{"compound": "the gas-phase reaction Al(CH3CH(CH2)CH3)2Cl → Al(CH3CH(CH2)CH3)(CH3)Cl + CH3CHCH2", "method": "ωB97M-V//PBE0-D3(BJ)", "remark": "not checked against measurements", "reaction enthalpy at 298 K [kJ/mol]": 80.0}
{"compound": "gas-phase reaction SiCl(CH3)3 + B(OH)(OSiH3)2 → Si(CH3)3(OB(OSiH3)2) + HCl", "system": "second reactant: a molecular model of boron's hydroxyl; surface modeled: silica", "method": "r2SCAN-D4//ωB97X-D3(BJ)", "remark": "not checked against measurements", "enthalpy of reaction at 298 K [kJ/mol]": -3.4}
{"compound": "gas-phase reaction W(OiPr)5 → W(OH)(OiPr)4 + propene", "method": "PBE0-D3(BJ)", "remark": "not checked against measurements", "reaction enthalpy at 298 K [kJ/mol]": 75.3, "entropy of reaction, ΔS_rxn (T = 298 K, P = 1 bar) [J/(mol K)]": 186}
{"compound": "gas-phase reaction Mo(OiPr)6 + NH3 → Mo(NH2)(OiPr)5 + iPrOH", "method": "PBE0-D3(BJ)", "remark": "not checked against measurements", "reaction enthalpy at 298 K [kJ/mol]": 52.3, "entropy of reaction, ΔS_rxn (T = 298 K, P = 1 bar) [J/(mol K)]": 34}
{"compound": "RhCl(CO) + N2O → RhOCl(CO) + N2 (O transfer, gas phase)", "method": "PBE0-D3(BJ)//ωB97X-D3(BJ)", "remark": "the same calculation in ωB97M-V missed its lab check on transition metals' reaction enthalpies", "enthalpy of reaction at 298 K [kJ/mol]": -100.3}
{"compound": "gas-phase reaction Ti(N(CH3)2)4 + Si(NH2)4 → Ti(NHSi(NH2)3)(N(CH3)2)3 + HN(CH3)2", "system": "second reactant: a molecular model of an amino group; surface modeled: silicon nitride", "method": "PBE0-D3(BJ)//ωB97X-D3(BJ)", "remark": "not checked against measurements; the new group bends back onto the metal, which a surface may not allow", "enthalpy of reaction at 298 K [kJ/mol]": -9.8}
{"compound": "the gas-phase reaction SiCl3(NEt2) → SiHCl3 + EtN=CHMe", "method": "ωB97M-V//PBE0-D3(BJ)", "remark": "not checked against measurements", "reaction enthalpy at 298 K [kJ/mol]": 151.6, "ΔGr at 298 K and 1 bar [kJ/mol]": 98, "ΔGr at 500 K and 1 bar [kJ/mol]": 60, "ΔGr at 700 K and 1 bar [kJ/mol]": 21}
{"compound": "gas-phase reaction NH3 + Si(OCH3)(OSiH3)3 → Si(OH)(OSiH3)3 + CH3NH2", "system": "second reactant: a molecular model of a methoxy group; surface modeled: silica", "method": "r2SCAN-D4//ωB97X-D3(BJ)", "remark": "not checked against measurements", "enthalpy of reaction at 298 K [kJ/mol]": -7.8}
{"compound": "reaction of BCl3 with SiHCl3 to form BCl2SiCl3 and HCl in the gas phase", "method": "PW6B95-D3(BJ)//ωB97X-D3(BJ)", "remark": "not checked against measurements", "enthalpy of reaction at 298 K [kJ/mol]": 88.3}
{"compound": "the gas-phase reaction CH3C(CH3)2CH3 → CH3C(CH2)(CH3)CH3 + H", "method": "ωB97M(2)//PBE0-D3(BJ)", "remark": "not checked against measurements", "reaction enthalpy at 298 K [kJ/mol]": 431.3}
{"compound": "gas-phase reaction CH3CH2CH2N(CH3)CH3 → HN(CH3)2 + CH3CHCH2", "method": "r2SCAN-D4//PBE0-D3(BJ)", "remark": "not checked against measurements", "reaction enthalpy at 298 K [kJ/mol]": 77.2}
{"compound": "the gas-phase silylation TaBr5 + SiH4 → Ta(SiH3)Br4 + HBr", "method": "PW6B95-D3(BJ)//ωB97X-D3(BJ)", "remark": "not checked against measurements", "enthalpy of reaction at 298 K [kJ/mol]": 114.0}
{"compound": "gas-phase reaction MoOCl4 → MoCl4 + O", "method": "ωB97M(2)//PBE0-D3(BJ)", "remark": "not checked against measurements", "reaction enthalpy at 298 K [kJ/mol]": 483.5}
{"compound": "gas-phase reaction CoCp2 + NH3 → CoCp(NH2) + CpH", "method": "r2SCAN-D4//PBE0-D3(BJ)", "remark": "not checked against measurements; a ground state's spin is unsure", "reaction enthalpy at 298 K [kJ/mol]": 158.5}
{"compound": "gas-phase reaction MoOF4 + Si(OH)(CH3)(OSiH3)2 → Mo(OSi(CH3)(OSiH3)2)(OH)F4", "system": "second reactant: a molecular model of a silanol beside a methyl; surface modeled: a low-k organosilicate", "method": "PBE0-D3(BJ)//ωB97X-D3(BJ)", "remark": "not checked against measurements", "enthalpy of reaction at 298 K [kJ/mol]": 2.0}
{"compound": "gas-phase reaction SiCl3(CH2CH2CH3) + HOSiH2OSiH2OH → SiCl2(CH2CH2CH3)(OSiH2OSiH2OH) + HCl", "system": "second reactant: a molecular model of a pair of neighbouring silanols; surface modeled: silica", "method": "ωB97M-V//ωB97X-D3(BJ)", "remark": "not checked against measurements", "enthalpy of reaction at 298 K [kJ/mol]": -44.6, "reaction free energy ΔG at 100 °C and 1 bar [kJ/mol]": -26.7, "reaction free energy ΔG at 200 °C and 1 bar [kJ/mol]": -21.0, "reaction free energy ΔG at 300 °C and 1 bar [kJ/mol]": -15.3, "reaction free energy ΔG at 400 °C and 1 bar [kJ/mol]": -9.5}